Computed values

crystal, symmetry, case, theory, average DOS within approximately ±0.4 eV of the Fermi level [states/eV per atom]
YRh2PtB, P2/m, -, DFT (PBEsol), 0.139
Pd4Zr3, "R-3, #148", "Ni_Pd defect (site 2 of 3), 1/16 substitution", BEEF-vdW, 0.896
Ni2TiNa2S4, "P-1, #2", "Pt_Ni defect, 1/6 substitution", r2SCAN meta-GGA, 0.496
GaPt6Ta, "P4/mmm, #123", "Ta_Ga (q = 0) defect, calculated in a cell of 32 atoms", r2SCAN meta-GGA, 0.463
MoWTa2Se8, "P-6m2, #187", "v_Se (q = 0) defect (site 2 of 4), calculated in a cell of 36 atoms", r2SCAN+rVV10, 0.383
LaIBr, "P21/m, #11", -, DFT-LDA, 0.718
BaAu2Sn, P63/mmc, "Cu substituting for Au, 25% Cu", vdW-DF-cx, 0.449
Ba2PtZn3Ga4, P-4m2, -, SOGGA11, 0.479